Calculated properties

PBEsol on HSE06 geometries gives S on Si's site in 4H-SiC in P63mc (4H polytype, charge -1, spin 1/2, on the quasi-cubic site of Si, about Cs symmetry, nucleus: Si with 4 C at 1.88 to 1.89 Å, 1.88 Å from the atom with the most spin, mean of 2 alike) a site spin magnetisation (Voronoi-cell integration) of 0.018 electrons.
PBEsol on HSE06 geometries predicts that a pair made of a vacant oxygen site and sulfur replacing oxygen in baddeleyite-type HfO₂ (charge -1, spin 1/2, on the O site with 3 Hf at a mean 2.08 Å and the O site with 3 Hf at a mean 2.08 Å, about C1 symmetry, nucleus: Hf with 7 O at 2.05 to 2.24 Å, 3.38 Å from the atom with the most spin) (remark: this charge is never the stable one) has a site spin magnetisation (Voronoi-cell integration) of 0.020 electrons.
r2SCAN on HSE06 geometries predicts that a pair made of an antimony substitutional and a platinum substitutional in diamond cubic Si (charge 0, spin 1/2, about Cs symmetry, nucleus: Si with 1 Pt at 2.33 Å and 3 Si at 2.33 to 2.36 Å, 2.33 Å from the atom with the most spin) has a site spin magnetisation (Voronoi-cell integration) of 0.210 electrons.